Calculated properties

1. K4ReO4 (space group C2/m): r2SCAN meta-GGA mean Re spin magnetic moment including the spin polarization it induces 1 μB